Calculated properties

Aluminum at the hafnium position in monoclinic HfO2 (charge 0, spin 1/2, about C1 symmetry, nucleus: Hf with 7 O at 2.03 to 2.29 Å, 2.29 Å from the atom with the most spin) was studied in DD-PBE0 on HSE06 geometries (remark: a lower, rearranged state exists; the isotropic part lacks core polarization), where its isotropic ¹⁷⁷Hf hyperfine coupling a equals -14.7 MHz and its axial ¹⁷⁷Hf hyperfine coupling b (A∥ = a + 2b) equals -0.77 MHz.
the SiClF2 adsorbate on a Si/Ti-terminated (131) slab of C54-type TiSi2 (bulk axes a < b < c) was studied in optB88-vdW//rev-vdW-DF2 (remark: the same calculation in rev-vdW-DF2 missed its lab check), where its formation energy (against HF(g), SiH4(g), HCl(g) and H2(g)) equals -5.17 eV.
Within rev-vdW-DF2, the reaction Mo(CH3C(CH2)(CH3)N)((CH3)3CN)* → Mo((CH3)3CN)* + CH3C(CH2)(CH3)N* on Si-terminated Mo3Si(110) (remark: this method missed its lab check) is found to have an activation barrier from the adsorbed reactant of 0.96 eV.
Within LAK ΔSCF on r2SCAN geometries, a Zn atom (neighbours O at 2.04, 2.05, 2.05, 2.07 and 2.23 Å; nearest metal In at 3.20 Å) in amorphous 5:1:3 indium-gallium-zinc oxide (defect-free, melt-quenched sample 2) (remark: not checked against measurements; a learned potential made the glass) is found to have a core-level Zn 2p binding-energy shift (relative to its element's mean in the defect-free film) of -0.24 eV.
orthorhombic Pca2_1 ZrO2 with Al and Gd on 3.12% and 3.12% of the cation sites and compensating V_O on 1.56% of the O sites (stress-free, Zr30AlGdO63 SQS supercell, one configuration) was studied in r2SCAN+rVV10, where its mean Bader charge of Al equals 2.58 e, its mean Bader charge of Zr equals 2.69 e, its mean Bader charge of Gd equals 2.21 e and its mean Bader charge of O equals -1.36 e.
HexSH adsorbed on amorphous Si2N2O with 1.7 NH2, 3.4 OH and 3.4 NH per nm² (coverage 0.85 per nm², intact) was studied in r2SCAN+rVV10 (remark: one small patch, and a learned potential made the glass; the surface is metastable, as it has a lower form), where its deformation energy of the surface equals 0.12 eV, its deformation energy of the adsorbate equals 0.04 eV, its interaction energy of the deformed adsorbate and surface equals -0.92 eV and its nonlocal dispersion term of the adsorption energy equals -0.45 eV.
hexagonal Si3N4 in P6_3/m (structure type β-Si3N4, shear loading on (11-20) parallel to [0001], other σij = 0) was studied in DFT-r2SCAN (remark: this method missed its lab check), where its ratio of the ideal strength to the shear modulus equals 0.217.
the gas-phase ligand exchange BF3 + BCl3 → BClF2 + BCl2F was studied in ωB97M-V//ωB97X-D3(BJ) (remark: not checked against measurements), where its reaction enthalpy at 298 K equals 2.5 kJ/mol, its Gibbs energy of reaction at 100 °C and 1 bar equals -4.5 kJ/mol, its Gibbs energy of reaction at 200 °C and 1 bar equals -6.4 kJ/mol, its Gibbs energy of reaction at 300 °C and 1 bar equals -8.3 kJ/mol and its Gibbs energy of reaction at 400 °C and 1 bar equals -10.2 kJ/mol.